With HSE06, we obtain for Cu on the Zn site in wurtzite zinc oxide (charge 0, spin 1/2, about Cs symmetry, nucleus: Zn with 4 O at 1.97 Å, 3.23 Å from the atom with the most spin) (remark: its structure isn't quite that of the measured centre; the isotropic part lacks core polarization) a ⁶⁷Zn Fermi contact parameter a of 0.67 MHz and a b(⁶⁷Zn) (hyperfine convention A∥ = a + 2b) of 0.29 MHz.
With DD-PBE0 on HSE06 geometries, we obtain for an In vacancy in InGaZnO$_{4}$ (IGZO) (space group P2/m) (Ga and Zn ordered in rows, charge 0, spin 1/2, on the In site with 6 O at a mean 2.19 Å, about C1 symmetry, nucleus: Zn with 5 O at 1.92 to 2.22 Å, 2.99 Å from the atom with the most spin) (remark: the state is in doubt; the isotropic part lacks core polarization) a ⁶⁷Zn Fermi contact parameter a of -4.76 MHz and a b(⁶⁷Zn) (hyperfine convention A∥ = a + 2b) of 0.49 MHz.